Computed values

According to HSE06-D3(BJ)//r²SCAN+rVV10, the reaction O-H* + Hf(NMe2)4 → O-Hf(NMe2)3* + HNMe2 (with further changes of bonds; Hf(NMe2)4 = tetrakis(dimethylamido)hafnium) on GaN(0001) with every outermost Ga atom capped, 75% by OH and 25% by H2O (simulation cell cross-section 1.05 nm²) (remark: not checked against measurements; other bonds change too; the gaseous product is hardly bound there; the polar slab has an unscreened field; the slab has a lower form) has a reaction energy from the separated reactants to the adsorbed products of -2.35 eV. According to r²SCAN+rVV10, the reaction C6H5S* + H2O → PhSH + OH* at a full inhibitor layer of benzenethiol (bound by PhSH → C6H5S* + ½ H2; 1.9 per nm²) on bare (0001) face of ruthenium (simulation cell cross-section 1.57 nm²) has a lower bound on the imaginary frequency of the transition state of 110 1/cm and a ZPE correction to the transition-state energy, relative to the separated reactants of 0.01 eV. At the r²SCAN+rVV10 level, the reaction O-H* + Hf(NMe2)4 → O-Hf(NMe2)3* + HNMe2 (Hf(NMe2)4 = tetrakis(dimethylamido)hafnium) at a full inhibitor layer of butyltrihydroxysilane (bound by Si(nBu)(OH)3 + OH* → SiC4H11O3* + H2O; 4.2 per nm²) on a-HfO2 with an OH site density of 6.7 sites/nm² (simulation cell cross-section 1.19 nm²) (remark: not checked against measurements; from a constrained structure, not a true saddle; one patch of a glass that a learned potential made; other bonds change too; the reference layer relaxed to a lower form) shows a transition-state level, with the zero of energy at the separated reactants of 4.93 eV, an activation energy Ea referenced to the adsorbed state of 5.68 eV and a transition-state energy difference between the inhibited and uninhibited surfaces (inhibited − uninhibited, each at its best site) of 6.98 eV. At the transition-state theory on rev-vdW-DF2//r²SCAN+rVV10 level, tricarbonyl(trimethylenemethane)ruthenium adsorbed on a full inhibitor layer of butanethiol (bound by BuSH → C4H9S* + ½ H2; 5.0 per nm²), less one molecule per cell, on Mo(110), with half a layer of O in threefold hollows (2×1) (1.82 nm² cell, gas at 10 Pa) (remark: not checked against measurements; the reference layer relaxed to a lower form; with estimated vibrations) shows a log10 of the fractional coverage of physisorbed or chemisorbed intact molecules in equilibrium with the gas at 250 °C, not counting reactions of -10.8. At the transition-state theory on optB88-vdW//r²SCAN+rVV10 level, the reaction Mo(CO)6 → Mo(CO)5* + CO* at a full inhibitor layer of pyridine (bound by pyridine → C5H4N* + ½ H2; 4.5 per nm²), less one molecule per cell, on bare TiN(100) surface (10 Pa gas pressure, 1.78 nm² cell) (remark: not checked against measurements; its electronic state is in doubt; with estimated vibrations) shows an Arrhenius parameter Ea for the rate constant from the adsorbed state at 250 °C of 1.10 eV, a log10 of the surface reaction rate constant relative to the adsorbed state, k in s⁻¹, T = 250 °C of 0.0 and a log10 of the forward rate per site in s⁻¹ at 250 °C, ignoring the reverse reaction of -7.0. At the r²SCAN+rVV10 level, the reaction Si2Cl6 → Si2Cl5* + Cl* at a full inhibitor layer of butanethiol (bound by BuSH → C4H9S* + ½ H2; 6.1 per nm²), less one molecule per cell, on bare (110) face of tungsten (simulation cell cross-section 1.48 nm²) (remark: not checked against measurements; from a constrained structure, not a true saddle; the inhibitors move aside, over an unknown barrier; the reference layer relaxed to a lower form) shows a transition-state level, with the zero of energy at the separated reactants of 1.59 eV, an activation energy Ea referenced to the adsorbed state of 2.15 eV and a transition-state energy difference between the inhibited and uninhibited surfaces (inhibited − uninhibited, each at its best site) of 2.30 eV. According to optB88-vdW//r²SCAN+rVV10, the reaction HfCp(OMe)3 → Hf(C5H5)(OMe)2* + OMe* (HfCp(OMe)3 = (cyclopentadienyl)trimethoxohafnium) at a full inhibitor layer of acetylacetone (enol) (bound by Hacac → C5H7O2* + ½ H2; 2.7 per nm²) on bare Cu(111) (1.48 nm² cell) (remark: not checked against measurements; an unconfirmed saddle; the inhibitors move aside, over an unknown barrier) has a transition-state level, with the zero of energy at the separated reactants of -0.34 eV, an activation energy Ea referenced to the adsorbed state of 0.48 eV and a transition-state energy difference between the inhibited and uninhibited surfaces (inhibited − uninhibited, each at its best site) of 0.03 eV. At the r²SCAN+rVV10 level, methoxo(methyl)bis(methylcyclopentadienyl)hafnium adsorbed on α-cristobalite SiO2(101) surface with 4.9 Si-H groups per nm² (simulation cell cross-section 1.63 nm²) shows a shortest adsorbate–surface H–O distance (H of the adsorbate, O of the surface) of 2.36 Å and a Bader net charge of the adsorbate of -0.01 e.